Computed values

SiH2Cl adsorbed on Ni/Si-terminated NiSi(111) precovered with 1.9 acac per nm², 1.54 nm² cell, acac: acetylacetonate | rev-vdW-DF2 | nearest-neighbour distance from adsorbate Si to surface Si 2.28 angstrom | minimum adsorbate–surface Si–Ni distance 2.54 angstrom | minimum adsorbate–surface H–Ni distance 1.68 angstrom | longest Si-H bond length in the adsorbate 1.59 angstrom | r(Si–Cl) within the adsorbate 2.09 angstrom
SiHCl2 on the silicon-terminated (021) surface of C49-phase TiSi2 (lattice parameters a < c < b) | rev-vdW-DF2 | nearest-neighbour distance from adsorbate Si to surface Si 2.30 angstrom | minimum adsorbate–surface Si–Ti distance 2.87 angstrom | minimum adsorbate–surface H–Ti distance 1.96 angstrom | r(Cl–Si) within the adsorbate 2.06 angstrom | r(Si–H) within the adsorbate 1.56 angstrom